When V_O defect in amorphous In-Ga-Zn oxide, In/Ga/Zn = 2/1/1 (number of atoms: 171, sample index: 8) is calculated with HISS + transition-state theory with r²SCAN prefactors (remark: a learned potential made the glass; not checked against measurements), the log10 of the defect's diffusivity in cm²/s (at 100 °C, Fermi level at the conduction band minimum, with trapping at charge 0) is -23.7, the log10 of the defect's diffusivity in cm²/s (at 200 °C, Fermi level at the conduction band minimum, with trapping at charge 0) is -19.1 and the log10 of the defect's diffusivity in cm²/s (at 300 °C, Fermi level at the conduction band minimum, with trapping at charge 0) is -16.1.
When interstitial H in a non-crystalline In-Ga-Zn mixed oxide (In:Ga:Zn = 2:2:1 by moles of metal) (sample average) is calculated with DD-PBE0 + transition-state theory with r²SCAN prefactors (remark: a learned potential made the glass; the activation energy is too high, to judge by measurements), the log10 of the defect's diffusivity in cm²/s (charge +1, at 100 °C) is -18.6, the log10 of the defect's diffusivity in cm²/s (charge +1, at 200 °C) is -15.0, the log10 of the defect's diffusivity in cm²/s (charge +1, at 300 °C) is -12.6 and the log10 of the defect's diffusivity in cm²/s (charge +1, at 400 °C) is -10.9.
When an O vacancy in amorphous In-Ga-Zn oxide (In:Ga:Zn = 4:1:1) (mean over samples) is calculated with HSE06 + transition-state theory with r²SCAN prefactors (remark: a learned potential made the glass; not checked against measurements), the log10 of the defect's diffusivity in cm²/s (at 100 °C, Fermi level at the conduction band minimum, with trapping at charge 0) is -19.5, the log10 of the defect's diffusivity in cm²/s (at 200 °C, Fermi level at the conduction band minimum, with trapping at charge 0) is -15.6, the log10 of the defect's diffusivity in cm²/s (at 300 °C, Fermi level at the conduction band minimum, with trapping at charge 0) is -13.1 and the log10 of the defect's diffusivity in cm²/s (at 400 °C, Fermi level at the conduction band minimum, with trapping at charge 0) is -11.4.
When an O vacancy in amorphous Ga-Zn oxide (Ga:Zn = 1:5) (mean over samples) is calculated with HSE06 + transition-state theory with r²SCAN prefactors (remark: a learned potential made the glass; not checked against measurements), the log10 of the defect's diffusivity in cm²/s (charge +2, at 100 °C) is -21.9, the log10 of the defect's diffusivity in cm²/s (charge +2, at 200 °C) is -17.6, the log10 of the defect's diffusivity in cm²/s (charge +2, at 300 °C) is -14.7 and the log10 of the defect's diffusivity in cm²/s (charge +2, at 400 °C) is -12.8.
When H_i defect in amorphous In-Zn oxide, cation ratio In:Zn = 1:5 (number of atoms: 150, sample index: 4) is calculated with HSE06 + transition-state theory with r²SCAN prefactors (remark: a learned potential made the glass; the activation energy is too high, to judge by measurements), the log10 of the defect's diffusivity in cm²/s (charge +1, at 100 °C) is -16.2, the log10 of the defect's diffusivity in cm²/s (charge +1, at 200 °C) is -13.4, the log10 of the defect's diffusivity in cm²/s (charge +1, at 300 °C) is -11.6 and the log10 of the defect's diffusivity in cm²/s (charge +1, at 400 °C) is -10.4.
We ran HSE06 (relaxed in HSE06) + transition-state theory with r²SCAN prefactors on oxygen vacancy, amorphous InGaZnO4, 270 K/ps cooling (number of atoms: 168, sample index: 3) (remark: a learned potential made the glass; not checked against measurements; corrected for the glass's own relaxation) and found that its log10 of the defect's diffusivity in cm²/s (charge +2, at 100 °C) is -19.8, its log10 of the defect's diffusivity in cm²/s (charge +2, at 200 °C) is -16.0, its log10 of the defect's diffusivity in cm²/s (charge +2, at 300 °C) is -13.5 and its log10 of the defect's diffusivity in cm²/s (charge +2, at 400 °C) is -11.8.
We ran r²SCAN + transition-state theory on H_i defect in amorphous Ga-Zn oxide, cation ratio Ga:Zn = 5:1 (number of atoms: 174, sample index: 3) (remark: a learned potential made the glass; the activation energy is too high, to judge by measurements) and found that its log10 of the defect's diffusivity in cm²/s (charge +1, at 100 °C) is -18.7, its log10 of the defect's diffusivity in cm²/s (charge +1, at 200 °C) is -15.0, its log10 of the defect's diffusivity in cm²/s (charge +1, at 300 °C) is -12.6 and its log10 of the defect's diffusivity in cm²/s (charge +1, at 400 °C) is -10.9.
When interstitial H in a non-crystalline In-Ga-Zn mixed oxide (In:Ga:Zn = 5:1:6 by moles of metal) (number of atoms: 162, sample index: 5) is calculated with HISS + transition-state theory with r²SCAN prefactors (remark: a learned potential made the glass; the activation energy is too high, to judge by measurements), the log10 of the defect's diffusivity in cm²/s (charge +1, at 100 °C) is -15.6, the log10 of the defect's diffusivity in cm²/s (charge +1, at 200 °C) is -12.7, the log10 of the defect's diffusivity in cm²/s (charge +1, at 300 °C) is -10.8 and the log10 of the defect's diffusivity in cm²/s (charge +1, at 400 °C) is -9.4.
We ran HSE06 + transition-state theory with r²SCAN prefactors on H_i in a-Ga2O3 (number of atoms: 180, sample index: 8) (remark: a learned potential made the glass; the activation energy is too high, to judge by measurements) and found that its log10 of the defect's diffusivity in cm²/s (at 100 °C, Fermi level at the conduction band minimum, with trapping at charge -1) is -19.1, its log10 of the defect's diffusivity in cm²/s (at 200 °C, Fermi level at the conduction band minimum, with trapping at charge -1) is -15.5, its log10 of the defect's diffusivity in cm²/s (at 300 °C, Fermi level at the conduction band minimum, with trapping at charge -1) is -13.1 and its log10 of the defect's diffusivity in cm²/s (at 400 °C, Fermi level at the conduction band minimum, with trapping at charge -1) is -11.4.
We ran HISS + transition-state theory with r²SCAN prefactors on H_i defect in amorphous In-Zn oxide, cation ratio In:Zn = 1:3 (number of atoms: 153, sample index: 5) (remark: a learned potential made the glass; the activation energy is too high, to judge by measurements) and found that its log10 of the defect's diffusivity in cm²/s (charge +1, at 100 °C) is -19.6, its log10 of the defect's diffusivity in cm²/s (charge +1, at 200 °C) is -15.8, its log10 of the defect's diffusivity in cm²/s (charge +1, at 300 °C) is -13.3 and its log10 of the defect's diffusivity in cm²/s (charge +1, at 400 °C) is -11.6.
We ran HSE06 (relaxed in HSE06) + transition-state theory with r²SCAN prefactors on an O vacancy in amorphous In-Ga oxide (In:Ga = 3:1) (180-atom sample no. 3) (remark: a learned potential made the glass; not checked against measurements) and found that its log10 of the defect's diffusivity in cm²/s (at 200 °C, Fermi level at the conduction band minimum, with trapping at charge 0) is -14.8 and its log10 of the defect's diffusivity in cm²/s (at 300 °C, Fermi level at the conduction band minimum, with trapping at charge 0) is -12.4.
When missing oxygen atom in amorphous Ga-Zn oxide with an Ga-to-Zn atomic ratio of 1:2 (number of atoms: 156, sample index: 1) is calculated with r²SCAN + transition-state theory (remark: a learned potential made the glass; not checked against measurements), the log10 of the defect's diffusivity in cm²/s (charge +2, at 100 °C) is -19.7, the log10 of the defect's diffusivity in cm²/s (charge +2, at 200 °C) is -16.0, the log10 of the defect's diffusivity in cm²/s (charge +2, at 300 °C) is -13.6 and the log10 of the defect's diffusivity in cm²/s (charge +2, at 400 °C) is -11.9.
We ran r²SCAN + transition-state theory on an O vacancy in amorphous In2O3 (180-atom sample no. 4) (remark: a learned potential made the glass; not checked against measurements) and found that its log10 of the defect's diffusivity in cm²/s (charge +2, at 100 °C) is -13.7, its log10 of the defect's diffusivity in cm²/s (charge +2, at 200 °C) is -11.1, its log10 of the defect's diffusivity in cm²/s (charge +2, at 300 °C) is -9.5 and its log10 of the defect's diffusivity in cm²/s (charge +2, at 400 °C) is -8.5.
When V_O defect in amorphous In-Ga-Zn oxide, In/Ga/Zn = 1/3/6 (number of atoms: 154, sample index: 8) is calculated with DD-PBE0 + transition-state theory with r²SCAN prefactors (remark: a learned potential made the glass; not checked against measurements), the log10 of the defect's diffusivity in cm²/s (charge +2, at 100 °C) is -16.6, the log10 of the defect's diffusivity in cm²/s (charge +2, at 200 °C) is -13.4, the log10 of the defect's diffusivity in cm²/s (charge +2, at 300 °C) is -11.3 and the log10 of the defect's diffusivity in cm²/s (charge +2, at 400 °C) is -9.8.
We ran HSE06 (relaxed in HSE06) + transition-state theory with r²SCAN prefactors on interstitial H in amorphous In-Ga oxide (In:Ga = 1:2) (180-atom sample no. 7) (remark: a learned potential made the glass; the activation energy is too high, to judge by measurements) and found that its log10 of the defect's diffusivity in cm²/s (charge +1, at 100 °C) is -19.1, its log10 of the defect's diffusivity in cm²/s (charge +1, at 200 °C) is -15.5, its log10 of the defect's diffusivity in cm²/s (charge +1, at 300 °C) is -13.1 and its log10 of the defect's diffusivity in cm²/s (charge +1, at 400 °C) is -11.5.
We ran r²SCAN + transition-state theory on interstitial H in a non-crystalline In-Ga-Zn mixed oxide (In:Ga:Zn = 1:1:4 by moles of metal) (number of atoms: 156, sample index: 2) (remark: a learned potential made the glass; the activation energy is too high, to judge by measurements) and found that its log10 of the defect's diffusivity in cm²/s (charge +1, at 100 °C) is -17.3, its log10 of the defect's diffusivity in cm²/s (charge +1, at 200 °C) is -13.9, its log10 of the defect's diffusivity in cm²/s (charge +1, at 300 °C) is -11.7 and its log10 of the defect's diffusivity in cm²/s (charge +1, at 400 °C) is -10.2.